## Co2CrSi2V (space group P2_1/m)
GGA-PBEsol results
ΔEf: -0.5 eV/atom

## K2O7Ru2Sr (space group I4/mmm)
r²SCAN results
ΔEf: -1.7 eV/atom

## N5SiW3 (space group P-31m)
r²SCAN results
ΔEf: -0.6 eV/atom

## As3Pd5 (space group Pmc2_1)
r2SCAN+rVV10 results
ΔEf: -0.3 eV/atom